First-principles data

When ordered SnS$_{1.25}$Te$_{0.75}$ (R3m, No. 160) is calculated with DFT (PBE), the density of states within about 0.4 eV of the Fermi energy is 0.262 states/eV per atom, the Voigt–Reuss–Hill shear modulus is 10.18 GPa, the Young's modulus (Voigt–Reuss–Hill average) is 27.46 GPa, the elastic stiffness constant C$_{11}$ is 43.51 GPa, the elastic stiffness constant C$_{12}$ is 31.25 GPa and the elastic stiffness constant C$_{13}$ is 17.96 GPa.
We ran r2SCAN meta-GGA on Ta$_{3}$In$_{5}$ (Im-3m, No. 229) and found that its density of states within about 0.4 eV of the Fermi energy is 0.777 states/eV per atom.
We ran DFT (PBEsol) on D022 niobium trialuminide (I4/mmm, No. 139) and found that its density of states within about 0.4 eV of the Fermi energy is 0.151 states/eV per atom.
When a neutral interstitial boron atom (B$_\text{i}$) in rutile-type osmium dioxide (24-site supercell) is calculated with DFT (PBEsol), the density of states within about 0.4 eV of the Fermi energy is 0.463 states/eV per atom.
We ran r2SCAN+D3(BJ) on WVS2Se2 (#156) and found that its density of states within about 0.4 eV of the Fermi energy is 0.183 states/eV per atom, its spin polarisation near the Fermi level is -43.16 % and its largest atomic spin magnetic moment is 1.035 Bohr magnetons.
We ran r2SCAN meta-GGA on a neutral Pt-on-Pd antisite in L10 PdPt (P4/mmm) (32-atom cell) (remark: doubtful) and found that its density of states within about 0.4 eV of the Fermi energy is 1.469 states/eV per atom.
We ran r2SCAN meta-GGA on an antimony dopant on a germanium site (Sb$_\text{Ge}$) (4-fold site) in Ge$_{3}$C (C2/m, No. 12) (3.33% Sb substitution) and found that its density of states within about 0.4 eV of the Fermi energy is 0.095 states/eV per atom.
When a neutral manganese vacancy (V$_\text{Mn}$) in Heusler MnNi$_{2}$In (32-site supercell) is calculated with DFT (PBE), the density of states within about 0.4 eV of the Fermi energy is 0.706 states/eV per atom, the spin polarisation near the Fermi level is -28.49 %, the net spin magnetic moment per cell is 30.54 Bohr magnetons and the largest atomic spin magnetic moment is 3.599 Bohr magnetons.
We ran DFT (PBEsol) on Zn substituting for Co in B2 CoFe (Pm-3m) (1 in 16) (remark: doubtful) and found that its density of states within about 0.4 eV of the Fermi energy is 0.809 states/eV per atom and its spin polarisation near the Fermi level is -60.43 %.
When Zr$_{3}$TaC$_{4}$ (Pm-3m, No. 221) is calculated with DFT-LDA, the density of states within about 0.4 eV of the Fermi energy is 0.225 states/eV per atom.
When a neutral zirconium vacancy (V$_\text{Zr}$) in HfZr$_{2}$CN$_{2}$ (P-3m1, No. 164) (24-site supercell) is calculated with DFT (PBEsol), the density of states within about 0.4 eV of the Fermi energy is 0.164 states/eV per atom.
We ran DFT-LDA on a bismuth dopant on a tellurium site (Bi$_\text{Te}$) (site 2 of 2) in ordered SnS$_{0.5}$Se$_{0.5}$Te (P3m1, No. 156) (25% Bi substitution) and found that its density of states within about 0.4 eV of the Fermi energy is 0.421 states/eV per atom.
We ran DFT-LDA on Co$_{3}$Al$_{2}$Fe (P-3m1, No. 164) and found that its density of states within about 0.4 eV of the Fermi energy is 0.485 states/eV per atom, its spin polarisation near the Fermi level is 5.31 % and its largest atomic spin magnetic moment is 2.847 Bohr magnetons.
We ran DFT (PBEsol) on neutral sulfur on the nickel site (S$_\text{Ni}$) in NiS (nickel monosulfide) (P-3m1, No. 164) (36-site supercell) and found that its density of states within about 0.4 eV of the Fermi energy is 0.738 states/eV per atom.
We ran r2SCAN meta-GGA on LiCu (P4/mmm, No. 123) and found that its density of states within about 0.4 eV of the Fermi energy is 0.305 states/eV per atom, its ħω_p (directional average) is 7.907 eV, its basal-plane Drude plasma energy ħω_p is 8.193 eV, its Drude plasma energy ħω_p along the c axis is 7.302 eV, its ⟨ρλ⟩ (orientational average) is 8.292 10⁻¹⁶ Ω m² and its in-plane ρλ product is 8.018 10⁻¹⁶ Ω m².
We ran r2SCAN+rVV10 on W substituting for Mo (site 2 of 2) in Hf2Nb2Mo2C5 (Cm) (25% W) and found that its density of states within about 0.4 eV of the Fermi energy is 0.331 states/eV per atom.
We ran DFT (PBE) on MnRuO$_{3}$ (R3c, No. 161) and found that its density of states within about 0.4 eV of the Fermi energy is 0.478 states/eV per atom, its spin polarisation near the Fermi level is 70.22 % and its largest atomic spin magnetic moment is 3.006 Bohr magnetons.
We ran r2SCAN meta-GGA on a neutral Y vacancy in Be2YN2Br (P-6m2) (24-atom cell) (remark: doubtful) and found that its density of states within about 0.4 eV of the Fermi energy is 0.369 states/eV per atom.
When Hf$_{3}$Nb$_{5}$C$_{2}$N$_{6}$ (Amm2, No. 38) is calculated with DFT (PBE), the density of states within about 0.4 eV of the Fermi energy is 0.355 states/eV per atom.
We ran SCAN on pyrite-type SiP2 (Pa-3) and found that its density of states within about 0.4 eV of the Fermi energy is 0.097 states/eV per atom.
When a gallium dopant on a silicon site (Ga$_\text{Si}$) in MnP-type nickel monosilicide (-0.5% equibiaxial strain parallel to (001), Ga doping level 25%) is calculated with WC, the density of states within about 0.4 eV of the Fermi energy is 0.265 states/eV per atom.
We ran DFT (PBE) on HfMoSi (Pnma, No. 62) and found that its density of states within about 0.4 eV of the Fermi energy is 0.431 states/eV per atom.
We ran WC on a tantalum dopant on a titanium site (Ta$_\text{Ti}$) (site 1 of 2) in WTi$_{3}$O$_{8}$ (Cmmm, No. 65) (sublattice concentration 1/6) and found that its density of states within about 0.4 eV of the Fermi energy is 0.495 states/eV per atom.
When a boron dopant on a nitrogen site (B$_\text{N}$) (site 2 of 2) in Ti$_{4}$CN$_{3}$ (P4/mmm, No. 123) (sublattice concentration 1/12) is calculated with DFT (PBE), the density of states within about 0.4 eV of the Fermi energy is 0.337 states/eV per atom.
When O substituting for B in Ni2B (I4/mcm) (1 in 8) is calculated with DFT (PBEsol), the density of states within about 0.4 eV of the Fermi energy is 0.656 states/eV per atom.
When a copper dopant on a ruthenium site (Cu$_\text{Ru}$) in C15 LaRu$_{2}$ (Fd-3m, No. 227) (sublattice concentration 1/16) is calculated with AM05, the density of states within about 0.4 eV of the Fermi energy is 1.306 states/eV per atom.
We ran r2SCAN meta-GGA on In6N5P (P3m1) and found that its density of states within about 0.4 eV of the Fermi energy is 0.056 states/eV per atom.
We ran DFT (PBE) on Co$_{3}$Ge$_{2}$ (P-6m2, No. 187) and found that its density of states within about 0.4 eV of the Fermi energy is 1.049 states/eV per atom, its spin polarisation near the Fermi level is -42.02 % and its largest atomic spin magnetic moment is 0.912 Bohr magnetons.
When a cobalt dopant on a copper site (Co$_\text{Cu}$) in BaCu$_{2}$As$_{2}$ (I4/mmm, No. 139) (sublattice concentration 1/10) is calculated with DFT (PBEsol), the density of states within about 0.4 eV of the Fermi energy is 0.471 states/eV per atom.
When neutral copper on the indium site (Cu$_\text{In}$) (4-fold site) in CuIn$_{5}$Se$_{8}$ (F-43m, No. 216) (28-site supercell) is calculated with DFT (PBEsol), the density of states within about 0.4 eV of the Fermi energy is 0.465 states/eV per atom.
We ran DFT (PBEsol) on a neutral chromium vacancy (V$_\text{Cr}$) in rutile-type chromium dioxide (24-site supercell) and found that its density of states within about 0.4 eV of the Fermi energy is 0.378 states/eV per atom, its spin polarisation near the Fermi level is 77.54 %, its net spin magnetic moment per cell is 9.999 Bohr magnetons and its largest atomic spin magnetic moment is 1.453 Bohr magnetons.
When TiTa$_{2}$NbC$_{4}$ (P2/m, No. 10) is calculated with DFT (PBEsol), the density of states within about 0.4 eV of the Fermi energy is 0.321 states/eV per atom.